DFT results

formula & symmetry & theory & theoretical band gap [eV] \\
\hline
LiSiB & F$\bar{4}$3m, #216 & r2SCAN meta-GGA & 0.34 \\